DFT results

We ran LDA on Ag3TaSb2O9 (space group P-3m1) and found that its volume is 11.8 Å³/atom.